Simulation summary

crystal	symmetry	functional	cell parameter a [Å]	cell parameter along the b axis [Å]	c-axis length [Å]	D_calc [g/cm³]	avg. NN distance rNN [Å]	angle between the a and c axes of the conventional cell [degrees]
Rb2NaRhI4Br2	C2/m	DFT-r2SCAN	13.43	7.927	7.311	4.161	2.817	98.66
AlAsGa2InP3	Pm	DFT-r2SCAN	6.888	3.972	6.900	4.190	2.394	109.5